DFT results

With hybrid DFT (HSE06), we obtain for a neutral missing Cr atom in Ti2CrCN2 [I4mm] (30-atom supercell) (remark: not the ground state) a density of states within about 0.4 eV of the Fermi energy of 0.095 states/eV per atom, a spin polarization around the Fermi energy of -48.64 %, a total spin moment ms of the cell of 11.11 μB and a highest spin magnetic moment among all atomic sites of 2.485 μB.

With r2SCAN+D3(BJ)-ATM+SOC, we obtain for Ba2P [Fd-3m] a volume of 49.1 Å³/atom.

With r2SCAN+D3(BJ), we obtain for a 2D sheet of niobium ditelluride [P-6m2] (number of layers: 3) a cleaving energy of 0.53 J m-2.

With DFT (r2SCAN), we obtain for TiNbMo4 [Cmmm] a ΔEf of -0.15 eV/atom.

With HISS, we obtain for SrNiGe3 [I4mm] a density of states within about 0.4 eV of the Fermi energy of 0.255 states/eV per atom.

Calculations on a neutral missing Ag atom in Mg2Y3Ag [P4/mmm] (24-atom cell, μi = μi(pure element)) with hybrid DFT (HSE06) (remark: doubtful: it includes the strain energy of another functional's geometry) yield an energy of formation of 1.65 eV.

With hybrid DFT (HSE06), we obtain for a neutral missing Hf atom in Hf2PdAl3 [P63/mmc] (36-atom cell, μi = μi(pure element)) (remark: doubtful: it includes the strain energy of another functional's geometry) an energy of formation of 2.52 eV.

With DFT (LDA), we obtain for the (110) surface of Mn3Fe4 [C2/m] (7.6 Å film) a vacuum work function of 4.98 eV.

Calculations on a 2D sheet of Ga8Te3Se5 [Cm] (1L) with r2SCAN+D3(BJ) yield a cleaving energy of 0.27 J m-2.

Calculations on a neutral missing Te atom (site 2 of 3) in In4GaTe3Se2 [Cm] (30-atom cell, μi = μi(pure element)) with mBEEF (remark: doubtful: it includes the strain energy of another functional's geometry) yield an energy of formation of 0.75 eV.

Calculations on a (100)-oriented surface of TaCo2Ni [I-4m2] (5.4 Å thick) with EAM (force field) yield a surface energy of 2.18 J m-2.

With DFT-PBEsol, we obtain for a neutral missing C atom (next to 2 Si and 2 W) in WTi2SiC4 [Pm] (32-atom cell, μi = μi(pure element)) an energy of formation of 1.46 eV.

With MGGAC, we obtain for neutral F in an interstitial position in Al4N3P [Pm] (32-atom supercell) (remark: doubtful) a calculated width of the largest electronic gap close to EF of 1.591 eV.

Calculations on a neutral native Si interstitial in Sr9CaSi6 [C2/m] (32-atom supercell) with DFT-PBEsol yield a maximum host-atom displacement of 1.071 angstrom.

Calculations on a (110)-oriented surface of SrAgO2 [C2/m] (20.0 Å thick) with DFT (r2SCAN) yield a mean NN distance of 2.151 angstrom, an extent of the slab's atomic coordinates along the surface normal of 19.19 angstrom and a shortest interatomic distance of 1.957 angstrom.

With MS-B86bl, we obtain for a (10-10)-oriented surface of Zn3S2Se [P31m] (17.3 Å thick) an E_vac − E_VBM of 5.87 eV.